Simulation summary

r2SCAN run on Zn in the Σ19 (331)[1-10] symmetrical tilt grain boundary of fcc Cu, substituting for Cu, 3.59 solute atoms per nm² finished: smallest distance between two Zn atoms = 2.53 Å, shortest zinc-copper distance = 2.58 Å, Bader-analysis charge state of the zinc solute (negative = electrons gained) = 0.21 e, expansion normal to the boundary relative to the clean boundary = 0.06 Å